Crystal, Space group, Case, Theory, E_ads(H) on an anion [eV]
Sr8AlV3O16, C2/m, "(100) surface, on: anion, u: V 2", r²SCAN+U with 2 eV on V, -1.27
copper indium oxide (CuIn₁₅O₂₄), No. 148, "(0001) slab, on: anion", r²SCAN, -2.03